{"formula": "ordered In0.4Al0.6P(100) surface", "sg": "#5", "case": "4.4 Å thick film", "xc": "HSE06 hybrid DFT", "electron affinity [eV]": 3.9}
{"formula": "Rb4CdP2", "sg": "#166", "case": "germanium incorporated on the phosphorus sublattice, on 1 of 8 sublattice sites", "xc": "r2SCAN meta-GGA", "net spin magnetization integrated over the cell [μ_B]": 1, "highest spin moment of any atom [μ_B]": 0.269}
{"formula": "TaNbPt4Al10", "sg": "Cmmm", "xc": "PET-OMat-S (machine-learned potential)", "E_f [eV atom⁻¹]": -0.6}
{"formula": "In3TaO4", "sg": "#44", "xc": "SCAN", "remark": "doubtful", "orientationally averaged effective hole mass (harmonic average) [m_e]": 1.261}
{"formula": "NbRhAu(100) surface", "sg": "#107", "case": "8.4 Å thick film", "xc": "r²SCAN+D3(BJ)", "mean density of states in a window of roughly ±0.2 eV centred on E_F [states/eV per atom]": 0.816}
{"formula": "Sr2HfPbO6", "sg": "P21/c", "case": "F substituting for O (site 2 of 3), 1 in 24", "xc": "r²SCAN+rVV10", "calculated maximum gap around the Fermi energy [eV]": 1.914, "calculated gap between the highest occupied and lowest unoccupied levels [eV]": 0.000}
{"formula": "L12 VRh3", "case": "tungsten incorporated on the vanadium sublattice, on 1 of 8 sublattice sites", "xc": "r²SCAN+SOC", "substitutional energy [eV]": 0.6}
{"formula": "Sc5As4Se", "sg": "Immm", "case": "(010) surface, 10.8 Å film", "xc": "DFT (PBEsol)", "surface energy γ [J m⁻²]": 0.7}